DFT results

Compound; Case; Method; Remark; qB(reacting Al, TS) from Bader charge analysis [e]; qB(reacting S, TS) from Bader charge analysis [e]; qB(reacting Hf, TS) from Bader charge analysis [e]; qB(reacting Cl, TS) from Bader charge analysis [e]
NiAl(110) (clean surface); "reaction [C4H9S]* + HfCl4 → Cl* + [C4H9S]HfCl3 at a full inhibitor layer of butanethiol (bound by BuSH → C4H9S* + ½ H2; 6.5 per nm²), simulation cell cross-section 0.92 nm²"; r2SCAN+rVV10; "an inhibitor lifts off the surface, over an unknown barrier; an unconfirmed saddle"; 1.97; -0.57; 2.32; -0.81